compound	symmetry	case	functional	strain normal to the (110) plane [%]
tetragonal MoSi2	-	-2% biaxial strain in the (110) plane	GGA-PBE	0.702
MnFeNi6	P4/mmm, No. 123	-1.5% biaxial strain in the (110) plane	GGA-PBEsol	1.056
Ga2AlNSb2	I-4m2, No. 119	-1% biaxial strain in the (110) plane	GGA-PBE	1.164
LiMg14SbO16	P4/mmm, No. 123	-0.75% biaxial strain in the (110) plane	GGA-PBEsol	0.396
Ba2NbSnO6	P4/mmm	+0.8% biaxial strain in the (110) plane	GGA-PBE	-0.473
YNi2B2C	I4/mmm, No. 139	+1.5% biaxial strain in the (110) plane	GGA-PBEsol	-0.901
ScAlN2	P4/mmm	-2% biaxial strain in the (110) plane	GGA-PBE	1.384
Cd6ZnS7	I-4m2, No. 119	-3% biaxial strain in the (110) plane	LDA	4.309